r2SCAN gives the 193Ir Mössbauer spectrum of SrRuIrSi2 [I-4m2] a quadrupole splitting (Ir) of 2.71 mm/s, a field gradient Vzz (Ir) of 17.6 ×10²¹ V/m² and a field gradient's asymmetry (Ir) of 0.00. r2SCAN predicts that the 193Ir Mössbauer spectrum of NbCo2Ir [P4/mmm, tetragonal] has a quadrupole splitting (Ir) of -0.84 mm/s, a field gradient Vzz (Ir) of -5.43 ×10²¹ V/m² and a field gradient's asymmetry (Ir) of 0.00. r²SCAN with HSE06 band edges predicts that a H_{i} center in ordered Cd0.5Zn0.5O [Pna21, orthorhombic] (at the allowed chemical potentials that minimize its formation energy) has a formation energy with Fermi level at valence band top (charge 0) of 0.55 eV. r²SCAN with spin–orbit coupling gives Fe2Co3Ga [P-3m1, trigonal] a magnetic anisotropy constant of -0.0002 MJ/m³ and a magnetic anisotropy energy of 0.00 meV per magnetic atom. r²SCAN with spin–orbit coupling predicts that Zr2TiCo3 [Imma, orthorhombic] has a magnetic anisotropy constant of 0.044 MJ/m³ and a magnetic anisotropy energy of 0.0085 meV per magnetic atom. r²SCAN+rVV10 predicts that Rb3CaHg2Br9 [P-3m1] has a field gradient Vzz (Hg) of -0.125 ×10²¹ V/m² and a field gradient's asymmetry (Hg) of 0.00. GW (G0W0 from r²SCAN) predicts that Ag2CdGeS4 [Pna21, orthorhombic] has a calculated band gap of 2.27 eV. In the lab, Ag2CdGeS4 (Pna21) shows a band gap of 2.32 eV (orthorhombic, Pna2_1). r²SCAN with HSE06 band edges gives a Fe_{Sr} center in ordered Ba0.5Sr0.5O [R-3m, rhombohedral] (at the allowed chemical potentials that minimize its formation energy) a formation energy with Fermi level in mid gap of 1.10 eV. G0W0 from r²SCAN, plus r²SCAN's shift by spin-orbit coupling gives K2CuIn3Se6 [C2/c, monoclinic] (geometry: r2SCAN-rVV10) a calculated least direct gap of 2.06 eV. r2SCAN predicts that a-Fe0.63Co0.11Si0.1B0.16 (remark: a learned potential made the glass) has a Young's modulus of 158.191 GPa. r²SCAN with HSE06 band edges predicts that Pm on Ba's site in Ba2WO3F4 [Cc] (site 4a at 0 0.12 0, in the growth that favours it most) (remark: further charges may be stable) has a formation energy with Fermi level at valence band top (charge +1) of -3.46 eV and a formation energy with Fermi level at valence band top (charge 0) of 0.83 eV. r2SCAN predicts that Ti5In6 [Immm, orthorhombic] has a universal anisotropy index of 0.58. r²SCAN+rVV10 gives C4H7NO4 [P21] a rms displacement at 298 K (C, a) of 0.138 Å, a rms displacement at 298 K (C, b) of 0.124 Å, a rms displacement at 298 K (C, c) of 0.095 Å, a rms displacement at 298 K (H, a) of 0.197 Å, a rms displacement at 298 K (H, b) of 0.185 Å and a rms displacement at 298 K (H, c) of 0.161 Å. r²SCAN with spin–orbit coupling predicts that HfTi2Sn [P4/mmm, tetragonal] has an orbital moments (spins along c, Ti) of -0.031 μB and an orbital moments (spins along a, Ti) of -0.051 μB. r2SCAN gives BaPt2CuZn4 [R-3m, rhombohedral] a field gradient Vzz (Pt) of 6.16 ×10²¹ V/m² and a field gradient's asymmetry (Pt) of 0.00. r²SCAN with HSE06 band edges predicts that an Al_{Ge} center in CaGeSiO5 [C2/c, monoclinic] (at the allowed chemical potentials that minimize its formation energy) (remark: further charges may be stable) has a formation energy with Fermi level in mid gap of 0.15 eV. r2SCAN gives LuBi2O4I [P4/mmm, tetragonal] a hole Frohlich coupling of 2.91, a hole polaron binding of 118 meV and a hole polaron mass of 2.2 m_e. r²SCAN+rVV10 with HSE06 band edges gives a Mn_{Si} center in SiS2 (silicon(IV) sulfide) [P21/c, monoclinic] (at the allowed chemical potentials that minimize its formation energy) a formation energy with Fermi level at valence band top (charge +1) of 0.86 eV. r²SCAN with spin–orbit coupling predicts that Zr4MnN2 [Cmcm, orthorhombic] has a magnetic anisotropy constant of 0.020 MJ/m³ and a magnetic anisotropy energy of 0.014 meV per magnetic atom. r²SCAN with spin–orbit coupling predicts that CsLuMnSe3 [Cmcm, orthorhombic] has an orbital moments (spins along [0.04 1 0], Mn) of 0.022 μB and an orbital moments (spins along [1 0 0], Mn) of 0.020 μB. r2SCAN predicts that AgBi2IrO8 [Cmmm] has a field gradient Vzz (Ag) of 7.20 ×10²¹ V/m² and a field gradient's asymmetry (Bi) of 0.09. r2SCAN gives PuPtHg [Cmcm, orthorhombic] a field gradient Vzz (Pt) of 32.0 ×10²¹ V/m², a field gradient's asymmetry (Pt) of 0.95, a field gradient Vzz (Hg) of -24.7 ×10²¹ V/m², a field gradient's asymmetry (Hg) of 0.17, a quadrupole coupling size (Hg) of 231 MHz and a highest NQR line (Hg) of 116 MHz. r²SCAN+rVV10 gives ordered BaIrSn0.5Si0.5 [P4mm, tetragonal] a plasma frequency of 2.10 eV, a rms Fermi velocity of 3.30 ×10⁵ m/s, a resistivity times mean free path of 38.8 ×10⁻¹⁶ Ω m², a lowest plasma frequency of 1.17 eV, a highest plasma frequency of 2.44 eV and a resistivity times mean free path along best axis of 30.1 ×10⁻¹⁶ Ω m². r2SCAN predicts that the 197Au Mössbauer spectrum of Zr4Cu3Au [Pmm2] has a quadrupole splitting (Au) of 3.72 mm/s, a field gradient Vzz (Au) of 35.0 ×10²¹ V/m² and a field gradient's asymmetry (Au) of 0.14.